First-principles data

PET-OMAD-S (machine-learned potential) run on Ca₂La₂AlGa₃Si₄ (Cm, monoclinic) finished: isotropic aggregate VS = 2.990 km/s, θD^el = 354.2 K
DFT-LDA run on AgCuIn₂Te₄ (I4̄2m, tetragonal), under biaxial strain of +2% in the (001) plane finished: V/N = 30.8 A^3/atom
vdW-DF-cx run on VCuPd₂ (I4̄m2, tetragonal) finished: average DOS within approximately ±0.2 eV of the Fermi level = 0.823 states/eV per atom, mean Fermi velocity ⟨vF⟩ = 2.760 10⁵ m/s, spin polarisation in the vicinity of the Fermi level = 58.97 %, maximum atom-resolved spin moment = 1.135 μB
optB86b-vdW run on AgNi₂VS₄ (P4̄2m, tetragonal), +1.2% strain applied along the [110] axis finished: net magnetic moment μ = 0.21 Bohr magnetons per atom
r2SCAN+SOC run on Ag₃ZnIn₂ (P4/mmm, tetragonal), constrained to the Mg₃ZnIn₂ lattice finished: average DOS within approximately ±0.2 eV of the Fermi level = 0.334 states/eV per atom
PBEsol+DMFT run on Ru₂AuGa₄ (I4/mmm, tetragonal) finished: largest local d moment surviving at long times in the paramagnet = 0.142 μB, largest instantaneous d-shell moment m_inst = 1.458 μB, m*/m_band = 1.141
GGA-PBEsol run on A15 Ti₃Ir, biaxially strained by +3.6% in the (001) plane, cell otherwise fixed (remark: without LO-TO splitting) finished: maximum zone-center phonon frequency (no LO-TO splitting) = 304 cm-1
GGA-PBEsol run on LaGa2Al2 (I4/mmm) finished: electron-phonon resistivity at 300 K = 17.9 micro-ohm cm
BEEF-vdW run on Ti₂Bi₅S₁₂ (C2/m, monoclinic) finished: V/N = 25.0 A^3/atom
PET-OMat-S (machine-learned potential) run on Ag₂In₃Sn (Fmm2, orthorhombic) finished: incompressibility = 54 GPa
BEEF-vdW run on B11 TiAg (P4/nmm, tetragonal), +2.4% strain along the [110] axis, no transverse cell relaxation (remark: without LO-TO splitting) finished: maximum zone-center phonon frequency (no LO-TO splitting) = 287 cm-1
GGA-PBEsol run on Mg₂Y (I4/mmm, tetragonal) finished: orientation-averaged ρλ product = 11.22 10⁻¹⁶ Ω m², (ρλ)_ab = 10.20 10⁻¹⁶ Ω m², product of resistivity and electron mean free path along the c direction = 14.06 10⁻¹⁶ Ω m², Poisson's ratio (Hill) = 0.276, longitudinal sound speed in the polycrystalline material = 4.791 km/s, isotropic aggregate VS = 2.665 km/s
HSE06 hybrid DFT run on Cd₄S₃O (P4̄3m, cubic) (remark: doubtful: it includes the strain energy of another functional's geometry) finished: formation enthalpy = -0.77 eV atom⁻¹
vdW-DF-C09 run on MnFe₂Co₃ (P4/mmm, tetragonal) (remark: doubtful: it includes the strain energy of another functional's geometry) finished: formation enthalpy = -0.01 eV atom⁻¹
rVV10 run on Ge₃SeS₅ (R3, rhombohedral) (remark: doubtful: the gap is so narrow that the bands may be inverted) finished: hole eff. mass (directional harmonic avg.) = 0.975 m₀
SevenNet-0 (machine-learned potential) run on TaWNb (Amm2, orthorhombic) (remark: without LO-TO splitting) finished: maximum zone-center phonon frequency (no LO-TO splitting) = 182 cm-1